Simulation summary

Crystal; Case; Functional; Remark; Isotropic hyperfine parameter a for ²⁷Al [MHz]; b(²⁷Al) = (A∥ − A_iso)/2 [MHz]
wurtzite AlN; complex formed by a Zr-on-Al substitution and an Al vacancy defect (Zr_{Al}–Vac_{Al}), charge -1, spin 1/2, about C1 symmetry, nucleus: Al with 4 N at 1.87 to 1.89 Å, 1.87 Å from the atom with the most spin; DD-PBE0 on HSE06 geometries; the isotropic part lacks core polarization; -29.3; 1.33